{"compound": "CaPt₅Sb", "space_group": "P1̄", "system": "neutral Ca antisite on the Pt site (12-fold site), periodic cell with 42 atoms", "method": "DFT (PBEsol)", "DOS near EF (about ±0.4 eV) [states/eV per atom]": 0.516}
{"compound": "Ca₆ZnAl", "space_group": "C2/m", "method": "HSE06 hybrid DFT", "DOS near EF (about ±0.4 eV) [states/eV per atom]": 0.622}
{"compound": "ScCo6Ge4Si2", "space_group": "P6/mmm", "method": "DFT (PBEsol)", "DOS near EF (about ±0.4 eV) [states/eV per atom]": 0.649, "GH [GPa]": 120.0, "E_VRH [GPa]": 298.4, "single-crystal elastic constant C11 [GPa]": 345.5, "single-crystal elastic constant C12 [GPa]": 101.1, "single-crystal elastic constant C13 [GPa]": 99.20}
{"compound": "CaLa2Zn", "space_group": "P4/mmm", "system": "neutral La interstitial, 32-atom cell", "method": "DFT (PBEsol)", "DOS near EF (about ±0.4 eV) [states/eV per atom]": 1.210}
{"compound": "BiRuF₆", "space_group": "R3̄", "system": "Sn-for-Ru substitution, 1 out of 4", "method": "DFT (PBEsol)", "DOS near EF (about ±0.4 eV) [states/eV per atom]": 0.493, "degree of spin polarisation around EF [%]": -57.55, "total spin magnetic moment of the cell [μB]": 2.09, "maximum atom-resolved spin moment [μB]": 0.502}
{"compound": "Mg4ScSe5", "space_group": "I4/mmm", "system": "Cd substituting for Mg (site 2 of 2), 1 in 20", "method": "TM", "DOS near EF (about ±0.4 eV) [states/eV per atom]": 0.238}
{"compound": "SrCoNiP2", "space_group": "I-4m2", "method": "HSE06 hybrid DFT", "DOS near EF (about ±0.4 eV) [states/eV per atom]": 0.342, "degree of spin polarisation around EF [%]": 14.78, "maximum atom-resolved spin moment [μB]": 1.448}
{"compound": "WNi₃", "space_group": "Pm3̄n", "system": "Pt-for-Ni substitution, Pt doping level: 8.33%", "method": "HSE06 hybrid DFT", "DOS near EF (about ±0.4 eV) [states/eV per atom]": 0.315}